{"compound": "BO(OH) → BO + OH (gas phase)", "method": "CCSD(T)//ωB97X-D3(BJ)", "remark": "not checked against measurements", "bond dissociation energy at 0 K [eV]": 6.06}
{"compound": "clean (110) facet of W", "system": "trimethylaluminium adsorbed on a full inhibitor layer of aniline (bound by aniline → C6H6N* + ½ H2; 2.0 per nm²), 1.48 nm² surface unit cell", "method": "optB88-vdW//r2SCAN+rVV10", "remark": "not checked against measurements", "non-dissociative adsorption energy (negative if bound) [eV]": -1.12}
{"compound": "neutral Pd atom interacting with a neutral La atom in vacuum", "system": "lowest electronic state found, head-on collision, vs. center-of-mass energy", "method": "scalar-relativistic PBE0", "remark": "not checked against measurements", "closest-approach distance at 1 eV [Å]": 1.832, "closest-approach distance at 3 eV [Å]": 1.764, "closest-approach distance at 10 eV [Å]": 1.625, "closest-approach distance at 30 eV [Å]": 1.436, "closest-approach distance at 100 eV [Å]": 1.195, "closest-approach distance at 300 eV [Å]": 0.972}
{"compound": "4H-SiC", "space_group": "P63mc", "system": "W on Si's site, 4H polytype, quasi-cubic (k) Si site, charge +2, no free-carrier scattering, averaged over directions", "method": "HSE06 (partly with r2SCAN force constants) + T-matrix and Boltzmann transport", "remark": "the same calculation in r2SCAN missed its lab check on dopants that give free carriers; the defect's scattering is probably a little low; from a small supercell, whose images affect the defect strongly", "defect concentration giving ΔκL/κL,0 = −10% at room temperature [per cm³]": 7.1e+17, "defect concentration giving ΔκL/κL,0 = −50% at room temperature [per cm³]": 2.3e+19}